When substitutional Al at the Ni site of the Σ5 (210)[001] symmetric tilt grain boundary in CsCl-type NiAl (interface area per antisite atom A = 0.73 nm²) is calculated with RPBE (remark: not checked against measurements), the minimum segregation energy over all sites, relative to a substitutional site in bulk NiAl (negative if bound) is -1.00 eV.